Computed values

low-density amorphous InGaZnO$_{4}$ (5.24 g/cm³), O atom (bonded to 1 In and 2 Zn; 2.85 Å from the defect) at interstitial H (charge +1; as a hydroxyl; nearest metals In at 2.8 Å, Zn at 2.9 Å, In at 3.0 Å, Zn at 3.0 Å and In at 3.1 Å) by HSE06 on r2SCAN geometries (remark: such values missed their lab check; a learned potential made the glass; includes a lasting rearrangement of the glass) => ¹⁷O quadrupole coupling constant (C_Q) 5.51 MHz
β-Si$_{3}$N$_{4}$(0001) with NH$_{2}$ and NH coverages of 6.0 and 6.0 nm⁻², gain peak (mostly the bend of NH bonded to two Si) in the infrared difference spectrum (after less before, reacting groups only, field normal to the surface, 20 cm-1 line width) of the step N-H* + SiMe3Cl → N-SiMe3* + HCl, 1.5 nm² cell by r2SCAN+rVV10 (remark: not checked against measurements; the product may have lower forms) => infrared intensity per cell of a single line as high as the gain peak 75 km/mol
GaAs(100)-(2×2), ending in As dimers with one H each by r2SCAN on r2SCAN+rVV10 geometries => high-frequency relative permittivity in the thickness direction at mid-thickness of a thin slab 11.6
reaction Ru(Me-amd)2(CO)2* → Ru(Me-amd)(CO)2* + Me-amd* on Ru/Si-terminated CsCl-type RuSi(110), Me-amd: N,N'-dimethylacetamidinate by r2SCAN+rVV10//rev-vdW-DF2 (remark: this method puts whole depositions too far uphill) => ΔE of reaction with adsorbates at infinite separation -3.17 eV